First-principles data

compound & system & functional & remark & result \\
\hline
C$_2$H$_5$ adsorbed on the Ir(111) surface with 1.9 preadsorbed Cp ligands per nm² & slab cell with a surface area of 1.61 nm² & RPBE//rev-vdW-DF2 & the same calculation in rev-vdW-DF2 missed its lab check on clean surfaces; the layer has a lower arrangement that the search missed & reaction energy of formation from gaseous CH$_4$ and gaseous H$_2$ 1.68 eV \\
CCO on Rh(100) & - & RPBE//rev-vdW-DF2 & the same calculation in rev-vdW-DF2 missed its lab check & formation energy E$_f$ with respect to gaseous CH$_4$, H$_2$O and H$_2$ 3.06 eV \\
OOH adsorbed on Ru(0001) already carrying 5.9 CH$_3$ adsorbates per square nanometre & slab cell with a surface area of 1.02 nm² & optB88-vdW//rev-vdW-DF2 & the same calculation in rev-vdW-DF2 missed its lab check on clean surfaces; an adsorbed state may be short-lived & reaction energy of formation from gaseous H$_2$O and gaseous H$_2$ 2.86 eV \\
Mo(CH3C(CH2)(CH3)N)((CH3)3CN) adsorbed on Mo/Si-terminated tetragonal MoSi2(110) & - & r2SCAN+rVV10//rev-vdW-DF2 & the same calculation in rev-vdW-DF2 missed its lab check & ΔE$_f$ [Mo(s), CH$_4$(g), NH$_3$(g), H$_2$(g) reference] 5.47 eV \\
C vacancy near the interface of SiO$_2$ on the polar faces of 4H-SiC (model 3) & 0.7 Å into the 4H-SiC from interface 2, the C face, (000-1), of 4H-SiC against SiO2, at a site bonded to 4 Si, Fermi level at the VBM of 4H-SiC, against graphite & HISS & one site in one model; the defect moves or rebonds away from this site; not converged with the cell's size; not checked against measurements & formation energy of the +2 charge state -0.34 eV \\
Si monovacancy near the interface between SiO$_2$ and Si(111) & on the Si side, 8.0 Å from interface 1, site with 4 Si nearest neighbors, Fermi level at the Si valence band maximum, Si reservoir & r2SCAN & one site in one model; not checked against measurements & formation energy of the +2 charge state 4.31 eV; formation energy of the +1 charge state 4.01 eV; formation energy of the 0 charge state 3.88 eV; formation energy of the -2 charge state 5.11 eV \\
atomic C on the (100) facet of CoSi terminated by both Co and Si, precovered with 3.4 CO per square nanometre & slab cell with a surface area of 1.17 nm² & r2SCAN+rVV10//rev-vdW-DF2 & the same calculation in rev-vdW-DF2 missed its lab check on clean surfaces; the surface itself rearranges; the slab's lower magnetic state isn't used & reaction energy of formation from gaseous CH$_4$ and gaseous H$_2$ 2.73 eV; adsorption energy penalty vs. the clean surface (positive = weaker binding) -0.05 eV \\